Computed values

We ran rev-vdW-DF2 on CH<sub>3</sub>OH* → CH<sub>3</sub>O* + H* on Ru(0001) with 0.6 p-cymene molecules per nm² preadsorbed (1.59 nm² cell, cymene: p-cymene) and found that its O-H distance in the transition state (breaking bond) is 1.42 Å, its magnitude of the transition state's imaginary frequency (rigid slab) is 1161 cm-1, its net Bader charge on the adsorbate in the transition state is -0.38 e and its zero-point correction to the forward barrier is -0.24 eV.